Computed values

| crystal | space group | system | functional | lowest zone-center optical phonon frequency (negative if imaginary) [1/cm] |
|---|---|---|---|---|
| Sc2NiAg | Fm-3m | - | PET-OMat-S (machine-learned potential) | 61.76 |
| Al2Cs2P2S | C2/m, monoclinic | -1% equibiaxial strain in (001) | HSE06 | 49.50 |
| ClF3H2Na2 | Pm, monoclinic | biaxially strained by +4.5% in the (001) plane, cell otherwise fixed | GGA-PBEsol | 59.74 |
| ordered Mg0.25Zn0.75GeAs2 | P1, triclinic | - | GGA-PBEsol | 49.20 |